Simulation summary

r2SCAN+D3(BJ) predicts that F [Cmce, no. 64] has a cell volume per atom of 12.8 Å³/atom.
MACE-MPA-0 (machine-learned potential) predicts that CuAgBi2O4 [P1] has a lowest zone-centre optic mode frequency (negative when imaginary) of 43.42 cm⁻¹.
ωB97X predicts that Sr3GeH2 [Cmcm] (on the lattice of Sr3PbH2) has a computed direct band gap of 3.979 eV.
SCAN+rVV10 predicts that Co<sub>3</sub>NiCu<sub>2</sub> [P4mm, no. 99] has a density of electronic states g(E) within roughly 0.2 eV on either side of the Fermi level of 0.623 states/eV per atom, a DOS spin polarization near E<sub>F</sub> of -54.58 % and a largest atomic spin magnetic moment of 1.891 μ_B.